Simulation summary

According to harmonic transition-state theory on optB88-vdW//rev-vdW-DF2, the reaction Ru(C2H5)Cp(CO)2* → Ru(C2H4)Cp(CO)2* + H* on Ru(10-15) precovered with 8.9 O per nm² (slab cell with a surface area of 1.69 nm²) (remark: the same calculation in rev-vdW-DF2 missed its lab check on clean surfaces' barriers; the layer has a lower arrangement that the search missed; the layer rearranges into a higher form than its reference, and a lower one may exist; the search may have missed a lower arrangement of the layer; may be too fast, as any rise to the separated fragments isn't counted; further bonds break past the saddle) has a decadic logarithm of the reactive sticking coefficient at 300 °C in the absence of blocking by the layer of -1.5.